Computed values

According to ωB97M-V on a saddle from the learned potential OrbMol-v2, the gas-phase oxidative addition of H$_{2}$O to CuCl to form CuH(OH)Cl (remark: not checked against measurements; DFT didn't confirm this saddle) has a saddle-point electronic energy on the singlet PES relative to the reactant asymptote of 134.3 kJ mol⁻¹.
According to ωB97M-V on a saddle from the learned potential OrbMol-v2, the gas-phase silylation Rh(cod)Cp + SiH4 → Rh(SiH3)(cod) + CpH (cod: 1,5-cyclooctadiene) (remark: not checked against measurements; DFT didn't confirm this saddle) has a saddle-point electronic energy relative to the reactant asymptote on the singlet PES (step 1 of 2) of 82.9 kJ mol⁻¹.
According to r²SCAN-D4 on a saddle from the learned potential OrbMol-v2, the gas-phase ligand exchange Pt(CH3)2(cod) + AlH3 → PtH(CH3)(cod) + AlH2(CH3) (cod: 1,5-cyclooctadiene) (remark: not checked against measurements; DFT didn't confirm this saddle) has a saddle-point electronic energy relative to the reactant asymptote on the singlet PES (step 2 of 2) of -90.2 kJ mol⁻¹.
At the PW6B95-D3(BJ) on a saddle from the learned potential OrbMol-v2 level, the gas-phase oxidative addition Ru(cymene) + H2 → RuH2(cymene) (cymene: p-cymene) (remark: not checked against measurements; DFT didn't confirm this saddle) shows a transition-state electronic energy relative to the separated reactants (triplet path, step 1 of 2) of -15.8 kJ/mol.
According to r²SCAN-D4 on a saddle from the learned potential OrbMol-v2, the gas-phase oxidative addition Ru(PhEt) + CH3CH2I → Ru(C2H5)(PhEt)I (PhEt: ethylbenzene) (remark: not checked against measurements; DFT didn't confirm this saddle; backside and radical paths weren't searched) has a saddle-point electronic energy on the singlet PES relative to the reactant asymptote of -62.0 kJ mol⁻¹ and a transition-state electronic energy relative to the separated reactants (triplet path) of -90.3 kJ/mol.
At the PBE0-D3(BJ) on a saddle from the learned potential OrbMol-v2 level, the gas-phase oxidative addition MoCp(CO)(NO) + H2 → MoH2Cp(CO)(NO) (remark: not checked against measurements; DFT didn't confirm this saddle) shows a saddle-point electronic energy relative to the reactant asymptote on the singlet PES (step 1 of 2) of -2.9 kJ mol⁻¹ and a saddle-point electronic energy relative to the reactant asymptote on the singlet PES (step 2 of 2) of -115.4 kJ mol⁻¹.
According to PW6B95-D3(BJ) on a saddle from the learned potential OrbMol-v2, the gas-phase ligand exchange Rh(Me-amd)(CO)2 + AlH3 → RhH(CO)2 + AlH2(Me-amd) (Me-amd: N,N'-dimethylacetamidinate) (remark: not checked against measurements; DFT didn't confirm this saddle) has a saddle-point electronic energy relative to the reactant asymptote on the singlet PES (step 2 of 2) of -180.4 kJ mol⁻¹.
At the ωB97M-V on a saddle from the learned potential OrbMol-v2 level, the gas-phase ligand exchange IrCp(CO)2 + Al(CH3)3 → Ir(CH3)(CO)2 + Al(CH3)2Cp (remark: not checked against measurements; DFT didn't confirm this saddle) shows a saddle-point electronic energy relative to the reactant asymptote on the singlet PES (step 2 of 2) of 5.6 kJ mol⁻¹.
According to PBE0-D3(BJ) on a saddle from the learned potential OrbMol-v2, the oxidative addition reaction RhCl3 + HI → RhHCl3I in the gas phase (remark: not checked against measurements; DFT didn't confirm this saddle; a ground state's spin is unsure) has a transition-state electronic energy relative to the separated reactants (triplet path) of -21.7 kJ/mol.
According to PBE0-D3(BJ) on a saddle from the learned potential OrbMol-v2, the gas-phase protolysis ScCp3 + HCl → ScCp2Cl + CpH (remark: not checked against measurements; DFT didn't confirm this saddle) has a saddle-point electronic energy on the singlet PES relative to the reactant asymptote of -3.1 kJ mol⁻¹.
At the PW6B95-D3(BJ) on a saddle from the learned potential OrbMol-v2 level, the gas-phase oxidative addition Ir(MeCp) + CH4 → IrH(MeCp)(CH3) (remark: not checked against measurements; DFT didn't confirm this saddle; strong spin-orbit coupling is left out) shows a transition-state electronic energy relative to the separated reactants (triplet path, step 1 of 2) of -0.8 kJ/mol.
According to ωB97M-V on a saddle from the learned potential OrbMol-v2, the gas-phase oxidative addition IrCl(CO)2 + Si2H6 → Ir(SiH3)2Cl(CO)2 (remark: not checked against measurements; DFT didn't confirm this saddle) has a saddle-point electronic energy on the singlet PES relative to the reactant asymptote of -84.0 kJ mol⁻¹.